Simulation summary

1. monoclinic (P21/c) HfO2, clamped to the polar phase's (101) plane at -3% biaxial strain, in its own lowest orientation: r2SCAN+rVV10 (remark: the monoclinic phase is strongly distorted) average Born effective charge of Hf 5.22 e, average Born effective charge of O -2.61 e
2. gas-phase oxidative addition IrCp(CO) + SiH2Cl2 → IrH(SiHCl2)Cp(CO): r2SCAN-D4//ωB97X-D3(BJ) (remark: the same calculation in ωB97M-V missed its lab check on activation energies; strong spin-orbit coupling is left out) enthalpy of activation at 298 K (triplet pathway, from separated reactants) -12.8 kJ mol⁻¹
3. In-Ga-Zn oxide (amorphous, 2:1:2 metal atomic ratio), O atom (bonded to 2 In and 1 Zn; 2.48 Å from the defect) at interstitial H (charge -1; as H on metal; nearest metals In at 1.8 Å, Zn at 1.8 Å, In at 3.0 Å, Zn at 3.1 Å and Zn at 3.2 Å): r2SCAN meta-GGA (remark: not checked against measurements; a learned potential made the glass; usually not the lowest form at this charge; without the cell's charged background, about 0.2 eV higher per unit of positive charge; with the core hole its sign may differ) initial-state chemical shift of the O 1s binding energy from its mean in the defect-free film -0.61 eV, change in the atom's initial-state O 1s binding energy on introducing the defect -0.23 eV
4. a-InGaZnO4 obtained at a quenching rate of 270 K ps⁻¹, O atom (neighbours Ga at 1.86 Å (which has 4 O), In at 2.15 Å (6 O), In at 2.35 Å (6 O), In at 2.45 Å (6 O)), no defects, quench #1, broadening = 1 eV, energy calibrated to expt. ZnO peak: LAK with a full core hole on r2SCAN geometries (remark: such values missed their lab check; a learned potential made the glass) oxygen K-edge XAS onset (0.25 Mb cross-section threshold) 531.83 eV, O K-edge XAS centroid (528–548 eV) 538.46 eV, location of the 1st of 5 maxima in the O K-edge absorption cross-section 533.4 eV, energy of the 2nd of 5 peaks in the O K-edge XANES 536.5 eV, E_peak (O K-edge absorption, peak 3 of 5) 539.2 eV, position of the 4th of 5 absorption peaks at the O K edge 541.9 eV
5. H_i in a-In-Ga-Zn-O (In:Ga:Zn = 2:1:3): HSE06 + transition-state theory with r2SCAN prefactors (remark: a learned potential made the glass; the activation energy is too high, to judge by measurements) σ(E_a) of the defect diffusivity across samples, q = +1, T = 100–400 °C 0.13 eV
6. the gas-phase reaction SiMe2F2 → SiMe2F + F: a collision-limit estimate on PBE0-D3(BJ) (remark: not checked against measurements) log₁₀ of the upper-bound high-pressure-limit rate coefficient in s⁻¹ at 200 °C -54.3, log₁₀ of the upper-bound high-pressure-limit rate coefficient in s⁻¹ at 300 °C -41.8, log₁₀ of the upper-bound high-pressure-limit rate coefficient in s⁻¹ at 400 °C -32.9
7. N in place of one Mo atom 2.5 Å below the Mo(111) surface, N relaxes off the site: rev-vdW-DF2 (remark: metastable, as a structure with a displaced host atom lies lower) vertical offset of N above the highest atoms of the clean substrate -1.68 angstrom, shift of N from its lattice site 1.44 angstrom, N–Mo NN distance 1.95 angstrom, Bader charge of the nitrogen atom -1.32 e, maximum displacement of the host atoms 0.42 angstrom
8. Rh (#225), bismuth replacing rhodium at the 60-degree (1/2)⟨110⟩ dislocation, b = 1/2⟨110⟩, line direction ⟨110⟩, slip plane (111), defect spacing of 8.0 Å along the line: RPBE on PBEsol geometries (remark: the same calculation in r2SCAN missed its lab check in other metals) E_b to the dislocation, positive if attractive 0.90 eV
9. gas-phase dissociation BMe(NEtMe) → BMe + NEtMe: B2GP-PLYP-D3(BJ)//ωB97X-D3(BJ) (remark: not checked against measurements) BDE(0 K) 4.19 eV
10. Hf2PdSb3 (#115), relaxed using the r2SCAN functional: HSE06 + Boltzmann transport with a constant mean free path (remark: not checked against measurements) orbital magnetoresistance with the field perpendicular to the current (three-axis average, field × mean free path = 100 T nm) 3.1 %, orbital magnetoresistance with the field perpendicular to the current (three-axis average, field × mean free path = 1000 T nm) 81 %, longitudinal orbital MR (three-axis average, field × mean free path = 100 T nm) 1.5 %, longitudinal orbital MR (three-axis average, field × mean free path = 1000 T nm) 14 %
11. In-Ga-Zn oxide (amorphous, 2:2:1 metal atomic ratio), In atom (bonded to 5 O; 3.12 Å from the defect) at interstitial H (charge -1; as H on metal; nearest metals In at 1.7 Å, In at 3.1 Å, In at 3.2 Å, Ga at 3.4 Å and Ga at 3.5 Å): r2SCAN meta-GGA (remark: such values missed their lab check, which had only other elements; a learned potential made the glass; usually not the lowest form at this charge; includes a lasting rearrangement of the glass) ¹¹⁵In NQCC (C_Q) -246 MHz, EFG tensor asymmetry 0.56
12. amorphous gallium zinc oxide (Ga:Zn = 1:2 in atomic ratio) with interstitial hydrogen, 28 sites able to capture electrons sampled, E_F − E_CBM = 0: r2SCAN meta-GGA (remark: a learned potential made the glass) proportion of sites with equilibrium charge state +1 100 %